Simulation summary

gamma-GaSe (R3m), sheet, 3 layers / rVV10 / cleavage energy: 0.3 J/m2